{"compound": "tetragonal BaTiO3", "system": "Mg_Ba defect", "method": "DD-RSH-CAM", "remark": "the perfect host is probably unstable at 0 K; the carriers may be the host's own; a charge may not be stable; a further charge may be stable", "highest stable defect charge state [e]": 2}
{"compound": "tetragonal Zn2SnO4", "space_group": "P4122, no. 91", "system": "Ti_Zn defect, site 4a, first coordination shell 6 × O, average site–O distance 2.13 Å", "method": "hybrid DFT (HSE06)", "remark": "a further charge may be stable; this method missed its lab check", "highest stable defect charge state [e]": 2}
{"compound": "B3 AlAs", "system": "Mn_i defect", "method": "r²SCAN with HSE06 band edges", "remark": "a lower state may be missing", "highest stable defect charge state [e]": 2, "lowest charge state that is stable [e]": 0.00}
{"compound": "GaAlSb2", "space_group": "P-4m2", "system": "Re on Ga's site, an ordered alloy", "method": "r²SCAN+rVV10 with HSE06 band edges", "highest stable defect charge state [e]": 1, "lowest charge state that is stable [e]": 0.00}
{"compound": "cubic Al8SbAs7", "space_group": "F-43m, no. 216", "system": "Au_Al defect, site 16e of an ordered alloy, neighbours 3×As and 1×Sb, ⟨d⟩ = 2.49 Å", "method": "r²SCAN with HSE06 band edges", "remark": "a further charge may be stable", "highest stable defect charge state [e]": 0.00}
{"compound": "HfZrO4", "space_group": "P-1, no. 2", "system": "Co_Zr defect, ordered phase of the alloy", "method": "r²SCAN with HSE06 band edges", "remark": "this method missed its lab check", "highest stable defect charge state [e]": 1}
{"compound": "cubic GaAl3P4", "space_group": "P-43m, no. 215", "system": "F_i defect, ordered phase of the alloy", "method": "hybrid DFT (HSE06)", "remark": "a lower state may be missing; this method missed its lab check", "highest stable defect charge state [e]": 1, "lowest charge state that is stable [e]": -1}
{"compound": "tetragonal Al2SbAs", "space_group": "P-4m2, no. 115", "system": "K_i defect, ordered phase of the alloy", "method": "hybrid DFT (HSE06)", "remark": "a lower state may be missing; this method missed its lab check", "highest stable defect charge state [e]": 1, "lowest charge state that is stable [e]": 0.00}
{"compound": "rutile GeO2", "system": "Ti_i defect", "method": "r²SCAN with HSE06 band edges", "remark": "a lower state may be missing; a further charge may be stable", "highest stable defect charge state [e]": 4, "lowest charge state that is stable [e]": 0.00}
{"compound": "cubic Sc2O3", "space_group": "Ia-3, no. 206", "system": "Li_Sc defect, site 8a, first coordination shell 6 × O, average site–O distance 2.12 Å", "method": "hybrid DFT (HSE06)", "remark": "a charge may not be stable; a further charge may be stable", "highest stable defect charge state [e]": 3}
{"compound": "3R-MoS2", "space_group": "R3m", "system": "Sn on S's site, on the 3a site with 3 Mo neighbours at a mean 2.40 Å", "method": "DD-RSH-CAM", "highest stable defect charge state [e]": 0.00}
{"compound": "BiSbTe3", "space_group": "P2/m", "system": "interstitial O, an ordered alloy", "method": "DD-RSH-CAM", "remark": "a lower state may be missing; a further charge may be stable; a charge may not be stable; this method missed its lab check", "highest stable defect charge state [e]": 0.00, "lowest charge state that is stable [e]": -2}
{"compound": "ferroelectric LiNbO3", "system": "Ba_Nb defect", "method": "r²SCAN with HSE06 band edges", "highest stable defect charge state [e]": 3, "lowest charge state that is stable [e]": -3}
{"compound": "cubic MgZn7Se8", "space_group": "F-43m, no. 216", "system": "In_Mg defect, ordered phase of the alloy", "method": "hybrid DFT (HSE06)", "remark": "this method missed its lab check", "highest stable defect charge state [e]": 1, "lowest charge state that is stable [e]": 0.00}
{"compound": "luzonite-type Ga3AlAs4", "system": "P_Al defect, ordered phase of the alloy", "method": "hybrid DFT (HSE06)", "highest stable defect charge state [e]": 2, "lowest charge state that is stable [e]": 0.00}
{"compound": "cubic InAl3P4", "space_group": "P-43m, no. 215", "system": "C_In defect, ordered phase of the alloy", "method": "r²SCAN with HSE06 band edges", "remark": "this method missed its lab check", "highest stable defect charge state [e]": 1, "lowest charge state that is stable [e]": -1}
{"compound": "zinc-blende AlP", "system": "Ba_Al defect", "method": "DD-RSH-CAM", "remark": "a charge may not be stable; a further charge may be stable; this method missed its lab check", "highest stable defect charge state [e]": 3}
{"compound": "cubic Al4Sb3As", "space_group": "P-43m, no. 215", "system": "Zr_Al defect, ordered phase of the alloy", "method": "r²SCAN+rVV10 with HSE06 band edges", "remark": "a further charge may be stable; this method missed its lab check", "highest stable defect charge state [e]": 1, "lowest charge state that is stable [e]": 0.00}
{"compound": "tetragonal PbTiO3", "space_group": "P4mm, no. 99", "system": "Se_O defect, 1b site, CN = 1 (Ti), d_avg = 1.76 Å", "method": "hybrid DFT (HSE06)", "remark": "a further charge may be stable", "highest stable defect charge state [e]": 6, "lowest charge state that is stable [e]": 0.00}
{"compound": "rhombohedral LaAlO3", "system": "Zr_La defect", "method": "hybrid DFT (HSE06)", "remark": "this method missed its lab check", "highest stable defect charge state [e]": 1}
{"compound": "monoclinic GaAl7N8", "space_group": "Cm, no. 8", "system": "vanadium substitutional on Al, alloy with ordered site occupancy, 4b crystallographic site with 4 adjacent nitrogen atoms, 1.89 Å away on average", "method": "DD-RSH-CAM", "remark": "this method missed its lab check", "highest stable defect charge state [e]": 2, "lowest charge state that is stable [e]": -1}
{"compound": "tetragonal MgZnSe2", "space_group": "P-4m2, no. 115", "system": "As_i defect, ordered phase of the alloy", "method": "DD-RSH-CAM", "remark": "a lower state may be missing; the guest may have taken a host atom's site; this method missed its lab check", "highest stable defect charge state [e]": 3}
{"compound": "triclinic Ge4Se3S", "space_group": "P-1, no. 2", "system": "Ti_i defect, ordered phase of the alloy", "method": "hybrid DFT (HSE06)", "remark": "a lower state may be missing; this method missed its lab check", "highest stable defect charge state [e]": 3}
{"compound": "γ-InSe", "space_group": "R3m", "system": "interstitial Ag", "method": "r²SCAN+rVV10 with HSE06 band edges", "remark": "a lower state may be missing", "highest stable defect charge state [e]": 1, "lowest charge state that is stable [e]": 0.00}
{"compound": "rhombohedral YOF", "space_group": "R-3m, no. 166", "system": "As_F defect", "method": "hybrid DFT (HSE06)", "highest stable defect charge state [e]": 6}
{"compound": "α-Bi2Te3", "system": "Au_i defect", "method": "DD-RSH-CAM", "remark": "a charge may not be stable; a lower state may be missing; a further charge may be stable; this method missed its lab check", "highest stable defect charge state [e]": 1, "lowest charge state that is stable [e]": -1}
{"compound": "rhombohedral Bi2Se3", "space_group": "R-3m, no. 166", "system": "Ti_Bi defect", "method": "DD-RSH-CAM", "remark": "a further charge may be stable; this method missed its lab check", "highest stable defect charge state [e]": 1, "lowest charge state that is stable [e]": 0.00}
{"compound": "cubic In4AsP3", "space_group": "P-43m, no. 215", "system": "Li_i defect, ordered phase of the alloy", "method": "r²SCAN+rVV10 with HSE06 band edges", "remark": "a lower state may be missing", "highest stable defect charge state [e]": 1, "lowest charge state that is stable [e]": 0.00}
{"compound": "ZrSiO4", "space_group": "I41/amd", "system": "interstitial Mo", "method": "hybrid DFT (HSE06)", "remark": "a lower state may be missing; this method missed its lab check", "highest stable defect charge state [e]": 6, "lowest charge state that is stable [e]": -2}
{"compound": "tetragonal InAlP2", "space_group": "P-4m2, no. 115", "system": "H_i defect", "method": "DD-RSH-CAM", "remark": "a lower state may be missing; this method missed its lab check", "highest stable defect charge state [e]": 1, "lowest charge state that is stable [e]": -1}
{"compound": "monoclinic InAl7N8", "space_group": "Cm, no. 8", "system": "B_In defect, ordered phase of the alloy", "method": "hybrid DFT (HSE06)", "highest stable defect charge state [e]": 1}
{"compound": "sphalerite-type CdTe", "system": "Ag_Cd defect", "method": "DD-RSH-CAM", "remark": "a further charge may be stable; this method missed its lab check", "highest stable defect charge state [e]": 0.00, "lowest charge state that is stable [e]": -1}